DFT results

Formula	Method	Remark	Result
tetragonal SrGa₄ (101)/rhombohedral RbErO₂ (0001) interface	r²SCAN+rVV10	this method failed a lab check: work of separation	work of interfacial separation 0.432 J m⁻²
tetragonal TeO₂ (100)/cubic MgSc₂S₄ (100) interface	r²SCAN+rVV10	-	work of interfacial separation 1.09 J m⁻²; minimum atom–atom distance between film and substrate 1.96 Å; interface dipole -1.64 eV